Simulation summary

CsAgC₂ (P4₂/mmc) by GGA-PBEsol → enthalpy of formation 0.42 eV/atom
Pd3Au8 (C2/m) by LAK (remark: doubtful: it includes the strain energy of another functional's geometry) → enthalpy of formation -0.06 eV/atom
IrFeZn₆ (Pmm2) by r²SCAN (remark: not the ground state) → DOS within ~0.2 eV of E_F 0.372 states/eV per atom, spin polarization near the Fermi level -32.35 %, G_VRH 54.26 GPa, Young's modulus (Voigt–Reuss–Hill average) 143.3 GPa, maximum site-projected spin moment 2.708 μB, Poisson's ratio (Voigt–Reuss–Hill average) 0.320
InGa₅P₂As₄ (P3m1) by TPSSh → theoretical direct band gap 0.802 eV